Computed values

Formula, Symmetry, Method, Result
orthorhombic Ag2BiInS4, Pmn2_1, r2SCAN+rVV10, field gradient Vzz (Ag) -4.06 ×10²¹ V/m²; field gradient's asymmetry (Ag) 0.80; field gradient Vzz (Bi) -12.3 ×10²¹ V/m²; field gradient's asymmetry (Bi) 0.04; quadrupole coupling size (Bi) 125 MHz; highest NQR line (Bi) 20.9 MHz
tetragonal CrSnVO6, P4_2nm, r2SCAN+U, field gradient Vzz (V) 1.58 ×10²¹ V/m²; field gradient's asymmetry (V) 0.72; quadrupole coupling size (V) 1.98 MHz; highest NQR line (V) 0.402 MHz
monoclinic MnPuO4(OH)2, Cm, r2SCAN, hole mass (along b) 1.0 m_e; hole mass (at 4° from c) 1.3 m_e; hole mass (at 4° from the normal to the bc plane) 8.1 m_e
monoclinic HgCoV2O7, C2, r2SCAN+U shifted to the HSE06 gap, refractive index at long wavelengths 2.23; electronic permittivity 4.95; refractive index at 589 nm 2.34; birefringence at long wavelengths 0.194; birefringence at 589 nm 0.224; Abbe number 13
trigonal CsLiPbF6, P312, r2SCAN, formation energy -2.61 eV/atom
monoclinic CaIn2F6, C2/c, r2SCAN, electron density of states mass 3.4 m_e; effective density of conduction states at 300 K 1.6e+20 per cm³; distance to the next conduction band 0.00 eV; hole mass 2.6 m_e; hole density of states mass 4.1 m_e; effective density of valence states at 300 K 2.1e+20 per cm³
tetragonal AgGe4Te5, I4/mmm, r2SCAN+rVV10, interband ε2 (0.5 eV) 49; interband ε2 (0.75 eV) 40; interband ε2 (1 eV) 49; interband ε2 (1.25 eV) 75; interband ε2 (1.5 eV) 75; interband ε2 (2 eV) 39
cubic Fe2TaSn, Fm-3m, r2SCAN, colour CIELAB (L*) 74; colour CIELAB (a*) 5; colour CIELAB (b*) 0.00; colour CIELAB (C*) 5
ZrRhPdAl, F-43m, r2SCAN, volume 16.1 Å³/atom
tetragonal Zr2Cu2Si2AsP, P4mm, r2SCAN, elastic constant (C11) 275 GPa; elastic constant (C12) 78.2 GPa; elastic constant (C13) 87.4 GPa; elastic constant (C33) 204 GPa; elastic constant (C44) 88.3 GPa; elastic constant (C66) 109 GPa
Ba6GaSb2, P-62m, r2SCAN+rVV10, magnetisation 0.026 T; spin polarisation at Fermi level 80 %
triclinic C14H10Cl2O2, P-1, r2SCAN+rVV10 shifted to the HSE06 gap, refractive index at 589 nm (at 37° from c) 1.62; refractive index at 589 nm (at 30° from b) 1.93; refractive index at 589 nm (at 26° from a) 2.02
tetragonal Cs2AmO4, I4/mmm, r2SCAN, mean Bader basin volume (Cs) 34.5 Å³; mean Bader basin volume (Am) 13.7 Å³; mean Bader basin volume (O) 15.1 Å³
hexagonal BaPt6Ga4, P-6m2, r2SCAN, absorption of a small sphere in water (400 to 700 nm) 16 μm²/μm³; absorption of a small sphere in water (700 to 1350 nm) 4.8 μm²/μm³
tetragonal BaZnIn3, I4mm, r2SCAN, permittivity at 633 nm (ε1) -2.1; permittivity at 633 nm (ε2) 22
orthorhombic FeNi3, Cmmm, r2SCAN, reflectance (450 nm) 61 %; reflectance (550 nm) 63 %; reflectance (633 nm) 67 %; reflectance (650 nm) 67 %
cubic Li3Bi, Fm-3m, r2SCAN + spin-orbit coupling, valence spin splitting 0.00 meV; valence spin splitting coefficient α 0.00 eV Å; conduction spin splitting 0.00 meV; conduction spin splitting coefficient α 0.00 eV Å
C13H18N2OS, Cc, r2SCAN+rVV10, field gradient Vzz (O) 17.4 ×10²¹ V/m²; field gradient's asymmetry (O) 0.74; quadrupole coupling size (O) 10.8 MHz; highest NQR line (O) 2.97 MHz; field gradient Vzz (S) 21.4 ×10²¹ V/m²; field gradient's asymmetry (S) 0.60
C18H18FNO, P-1, HSE06, calculated least direct gap 4.14 eV; calculated band gap with spin-orbit coupling 4.11 eV
tetragonal Ra2H2Po, I4/mmm, r2SCAN+rVV10, energy above hull 0.0 meV/atom; cohesive energy 3.15 eV/atom; density 7.36 g/cm³; formation energy with spin-orbit coupling -1.021 eV/atom
monoclinic Ag3GeF7, Cm, r2SCAN shifted to the HSE06 gap, onset of direct absorption at 1 per μm 3.17 eV; calculated onset above band gap 0.61 eV; onset of direct absorption at 10 per μm 4.30 eV; direct absorption at 589 nm 0.00 per μm; efficiency of an ideal solar cell 0.5 μm thick by direct absorption 2.6 %
Ag4CuSe4, P1, r2SCAN+rVV10, plasma frequency 2.96 eV; rms Fermi velocity 4.89 ×10⁵ m/s; resistivity times mean free path 29.2 ×10⁻¹⁶ Ω m²; lowest plasma frequency 0.81 eV; highest plasma frequency 3.70 eV; resistivity times mean free path along best axis 19.0 ×10⁻¹⁶ Ω m²
rhombohedral ordered BiSb0.5As0.5, R-3m, r2SCAN+rVV10, states at Fermi level with spin-orbit coupling 0.15 per eV per atom
LaScSn, I4/mmm, r2SCAN, interband ε2 (3 eV) 10; interband ε2 (5 eV) 9.2
triclinic C5H4LiNO3S, P-1, r2SCAN+rVV10, bulk over shear modulus 2.59; longitudinal sound speed 4.21 km/s; transverse sound speed 2.12 km/s; mean sound speed 2.38 km/s; Debye temperature 323 K; minimum lattice thermal conductivity 0.98 W/(m K)
LaCoRuSi2, I-4m2, r2SCAN, colour CIELAB (L*) 72; colour CIELAB (a*) 3; colour CIELAB (b*) -1; colour CIELAB (C*) 4
orthorhombic ordered CdTe0.25Se0.75, Pmm2, r2SCAN+rVV10, electron density of states mass 0.093 m_e; effective density of conduction states at 300 K 7.1e+17 per cm³; distance to the next conduction band 2.05 eV; hole mass 0.50 m_e; hole density of states mass 1.3 m_e; effective density of valence states at 300 K 3.9e+19 per cm³
tetragonal Zr2TiBi, P4/mmm, r2SCAN, unscreened plasma energy of free electrons 2.13 eV; lowest plasmon 16.82 eV; sunlight absorbed by an opaque piece 46 %; daylight through a 10 nm film 19 %; width of hyperbolic range 0.00 eV; mean interband ε2 from 800 to 2500 nm 29
hexagonal Ti4GaSiC2, P-6m2, r2SCAN, "electrons per atom (filled shells, Si 3p) 2.9; band centre from the Fermi level (filled shells, Si 3p) -3.22 eV; electrons per atom (filled shells, C 2p) 3.3; band centre from the Fermi level (filled shells, C 2p) -3.53 eV"
orthorhombic copper germanate, Pmma, r2SCAN, nearest neighbours (Ge–O) 1.75 Å; nearest neighbours (Cu–O) 1.93 Å
tetragonal Y5Si2Te, I4/mcm, r2SCAN, net spin moment (with spin-orbit coupling) 2.95 μB per formula unit
CaRhPtSi2, I-4m2, r2SCAN, plasma frequency 4.16 eV; rms Fermi velocity 4.77 ×10⁵ m/s; resistivity times mean free path 15.3 ×10⁻¹⁶ Ω m²; lowest plasma frequency 4.04 eV; highest plasma frequency 4.39 eV; resistivity times mean free path along best axis 15.1 ×10⁻¹⁶ Ω m²